DFT results

Calculations on an O atom (bonded to 1 In, 1 Ga and 1 Zn; 3.23 Å from the defect) at interstitial H (charge -1; as a hydroxyl; nearest metals Ga at 2.5 Å, Ga at 2.6 Å, Ga at 2.9 Å, Ga at 3.0 Å and Zn at 3.2 Å) in non-crystalline In–Ga–Zn oxide with [In]:[Ga]:[Zn] = 1:2:1 with r2SCAN (remark: such values missed their lab check; a learned potential made the glass; metals trap two of the electrons, and in HSE06 such forms are almost never as stable as charge +1) yield a C_Q (e²qQ/h) of ¹⁷O of 4.65 MHz and a ηQ of 0.41.
Calculations on a Cr interstitial defect (Crᵢ) in cuprite (Cu₂O) with r2SCAN (remark: the guest may have taken a host atom's site) yield a nearest-neighbor Cr-O distance (charge state +2) of 1.92 Å and a nearest-neighbor Cr-O distance (charge state +1) of 1.94 Å.
Calculations on Si-O bond breaking by H2O, with assistance from H₃PO₄, in the water-solvated SiF₃-OSiH₃ cluster model of SiO₂ (3 further explicit waters, etchant at 1 mol/L, associative path) with ωB97M-V/SMD//B3LYP-D4 (remark: this method missed its lab check) yield a ΔE‡_elec(gas) contribution to ΔG‡ (25 °C) of -43.6 kJ mol⁻¹, a ΔΔG‡_solv (continuum model, 25 °C) of 28.5 kJ mol⁻¹, a ΔZPE‡ at 25 °C of 4.6 kJ mol⁻¹, a thermal correction to ΔH‡ at 25 °C (ZPE not included) of -1.7 kJ mol⁻¹ and an entropic contribution (−TΔS‡) to the Gibbs free energy of activation at 25 °C of 58.9 kJ mol⁻¹.
With ωB97M-V without VV10//ωB97X-D3(BJ), we obtain for gaseous BMe2Br (name: bromodimethylborane) a dipole moment of 1.76 D.
Calculations on the removal of one surface atom as H2O(g) on hydroxylated α-Al₂O₃(0001) with 15.3 bridge-bonded OH per nm², after HF adsorption of 4.4 per nm² (1.37 nm² cell) with HSE06//r2SCAN+rVV10 (remark: not checked against measurements; a rebuilt layer, which a real surface needn't reach; an upper bound) yield a ΔE_removal at the most favorable site found, with any ligands drawn from the surface of 0.53 eV.
Calculations on interstitial oxygen in amorphous indium gallium zinc oxide (In:Ga:Zn = 5:1:3) (at a site where it rests at charge 0 as a peroxide ion, with O bonded to Zn at 1.97 Å, In at 2.35 Å, and O bonded to In at 2.11 Å, In at 2.16 Å, Fermi level at the conduction band minimum, against ½O2) with HISS (remark: a learned potential made the glass; not checked against measurements, and a related check on crystals missed; one site in one model) yield an E_form, charge state 0 of 1.08 eV and an E_form, charge state -2 of -0.69 eV.
With transition-state theory on r2SCAN+rVV10, we obtain for tetrakis(dimethylamido)hafnium adsorbed on a full inhibitor layer of iodoethane (bound by EtI → C2H5* + I*; 1.7 per nm²), less one molecule per cell, on amorphous HfO₂ film surface with an areal OH density of 6.7/nm² (1.19 nm² cell, gas at 10 Pa) (remark: not checked against measurements; one patch of a glass that a learned potential made; with estimated vibrations) a lg θeq for molecular adsorption at 250 °C, with no reactions considered of -4.3.
With r2SCAN with semicore states, we obtain for an O atom (bonded to 4 In at 2.09 to 2.21 Å) in amorphous InGaZnO4 of low density (5.53 g/cm³) (defect-free, quenched sample 7) (remark: such values missed their lab check; a learned potential made the glass) a C_Q (e²qQ/h) of ¹⁷O of -1.59 MHz.
Calculations on wurtzite AlN with Sc on 16.7% of the cation sites ((0001) film at 0% biaxial strain, one quasi-random Al40Sc8N48 cell) with r2SCAN+rVV10 (remark: not checked against measurements) yield an ε⊥(0) relative to c at fixed strain of 8.61 and a low-frequency dielectric constant for E ∥ c, clamped cell of 10.92.
With r2SCAN + defect scattering theory, we obtain for HfSi [Pnma] (remark: not checked against measurements; this defect holds the excess only below a site fraction of about 3e-08 at 400 °C; only the initial slope, as a whole at.% may add far less; spin-orbit coupling would change it) a Δρ0 per at.% excess Si, Hf-vacancy-compensated, dilute limit of 185 μΩ cm.
With rev-vdW-DF2, we obtain for the reaction TiCl4(g) + 5/2 SiHCl3(g) + 3/2 H2(g) → TiSi(s) + 3/2 SiCl4(g) + 11/2 HCl(g) (remark: this method missed its lab check, putting depositions too far uphill) an E_elec(products) − E_elec(reactants) of 4.36 eV, a reaction Gibbs energy at 200 °C with all gaseous species at partial pressures of 1 bar of 3.21 eV, a reaction Gibbs energy at 300 °C with all gaseous species at partial pressures of 1 bar of 2.98 eV and a reaction Gibbs energy at 400 °C with all gaseous species at partial pressures of 1 bar of 2.75 eV.
Calculations on gaseous Fe(C4H6)(CO)⁻ (quartet, anion of: (butadiene)(carbonyl)iron) with r2SCAN-D4//ωB97X-D3(BJ) (remark: the doublet is spin-contaminated, so the true gap may differ much) yield a ΔE_elec (doublet − quartet) of 0.15 eV.